DFT results

* KLiZnSe2 (#119), lattice parameters set to KLiZnS2 values: GGA-PBEsol calculated smallest direct gap 2.156 eV
* K3InBr4 (#139), +1.2% equibiaxial strain in (001): r2SCAN+SOC calculated smallest direct gap 2.732 eV